Simulation summary

* the reaction Ru(dmbd)(CO)3(g) + 3 CH3OH(g) → Ru(s) + dmbd(g) + 6 HCHO(g), dmbd: 2,3-dimethylbutadiene: ωB97M(2) with measured sublimation enthalpies (remark: the same calculation in ωB97M-V missed its lab check) enthalpy of reaction at 298 K 5.28 eV
* niobium diboride (P6/mmm, no. 191), Sb(i) defect: PBEsol on r2SCAN geometries (remark: not checked against measurements; it pushes an atom of B off its site) dissolution energy of Sb, referenced to bulk Sb 13.82 eV
* amorphous mixed oxide of indium, gallium and zinc in the atomic proportions 5:1:6, O atom (bonded to 1 In and 3 Zn; to 2 In and 2 Zn without the defect; 1.55 Å from the defect) at an O vacancy with one H 3.3 Å away (charge -1; as H on metal; the missing O was bonded to 2 In and 2 Zn; the metals nearest to the vacant site are In at 1.6 Å, Zn at 1.8 Å, Zn at 2.0 Å, Zn at 2.3 Å and Zn at 3.6 Å): DFT-r2SCAN (remark: not checked against measurements; a learned potential made the glass; it may ionize in a larger cell; metals trap two of the electrons, and in HSE06 such forms are almost never as stable as charge +1; without the cell's charged background, about 0.2 eV higher per unit of positive charge; with the core hole its sign may differ) initial-state O 1s core-level shift (CLS) from the mean O binding energy in the defect-free film -0.17 eV, O 1s binding energy shift in the initial-state approximation, relative to the same atom without the defect 0.18 eV
* threefold-coordinated Ge atom bonded to two Ge and one O, close to the HfO2/Ge(001) interface, 0.4 Å into the Ge from interface 2, the lower (001) face of Ge against HfO2, total charge 0, reaction: Ge-H → bare Ge + H in a nearby bond: HISS (remark: one path at one site in one model; more than one step, with one saddle converged; not checked against measurements) forward reaction barrier 1.95 eV, reverse barrier 0.54 eV
* α-cristobalite SiO2(101) with 4.9 single silanols per nm², band of the O-C stretch of CH3 bonded to O (the lower in wavenumber of 2 such; one mode per cell) at the reacting site after the step O-Hf(OMe)3* + H2O → O-Hf(OH)(OMe)2* + MeOH (earlier: Hf(OMe)4 monomer binds at O-H and loses OMe as MeOH), 1.6 nm² cell: r2SCAN+rVV10 (remark: the product may have lower forms) mean length of the bonds involved in the stretch 1.415 Å, bond-parallel Cartesian force constant k∥ between the two bonded atoms 21.2 eV/Å²
* Hf(NMe2)4 adsorbed on bare β-Si3N4(10-10), coverage 0.76 per nm², intact: HSE06-D3//r2SCAN+rVV10 (remark: not checked against measurements; at best metastable, as a reacted form is lower in r2SCAN+rVV10; a bond of the surface opens) adsorbate binding energy Eb (more negative = stronger binding) -5.24 eV
* amorphous Ga-Zn oxide (Ga:Zn = 5:1), O atom (bonded to 2 Ga and 1 Zn; 3.38 Å from the defect) at an O vacancy (charge +2; the missing O was bonded to 2 Ga and 1 Zn; nearest metals Ga at 1.6 Å, Ga at 2.4 Å, Zn at 2.8 Å, Ga at 3.4 Å and Ga at 3.6 Å): DFT-r2SCAN (remark: such values missed their lab check; a learned potential made the glass) electric quadrupole coupling constant C_Q of the O-17 nucleus 4.55 MHz, asymmetry ηQ of the quadrupole coupling tensor 0.79
* A-type lanthanum oxide, O(i) defect, net spin 0 μB at charge 0 and 1 μB at charge -1, in a metastable form at charge -1: DFT-r2SCAN (remark: one charge is never the lowest (negative U); depends on the cell's size) offset ΔQ of the potential energy curve minima for charge states 0 and -1 2.40 amu^½ Å, maximum displacement of any atom between the q = 0 and q = -1 geometries 0.09 Å
* trinickel silicide (Pm-3m, no. 221), Mo diffusion via vacancies, on Ni's site, paired with a vacancy of Ni: PBEsol on r2SCAN geometries (remark: not checked against measurements) solute–vacancy binding energy (positive = attractive) 0.27 eV
* Al(Me-amd)(C2H5)2 adsorbed on Al/Cu-terminated η2-CuAl(001) (axes b < c < a), Me-amd: N,N'-dimethylacetamidinate: rev-vdW-DF2 (remark: this method missed its lab check on binding energies) harmonic-oscillator adsorption free energy at 10 Pa, 200 °C -0.13 eV, harmonic-oscillator adsorption free energy at 10 Pa, 300 °C 0.24 eV, harmonic-oscillator adsorption free energy at 10 Pa, 400 °C 0.60 eV
* WS2 (P63/mmc), 2H polytype, in shear on (0001) along [2-1-10], other stresses relaxed: r2SCAN+rVV10 shear stress (true) at 8.8% applied shear strain 0.64 GPa, shear stress (true) at 10.5% applied shear strain 0.54 GPa
* AlN(10-10), with one NH2 on each top Al and one H on each top N, surface N atom (bonded to 3 H and Al; donating an H bond to N, donating an H bond to O; 0.1 Å above the adsorbate-free surface's top heavy atom) beside reacted acetic acid (split into C2H3O2 (with no bond to the surface) and H (on N)), coverage 1.08 per nm²: HSE06 ΔSCF on r2SCAN+rVV10 geometries (remark: its lab check passed, but had no case like this; other products may be lower) N 1s BE (vs. E_vac of the adsorbate-free surface, one-point calibration to experiment) 403.92 eV, nitrogen 1s core-electron binding energy shift (ΔCEBE) from the same level in the substrate 2.98 eV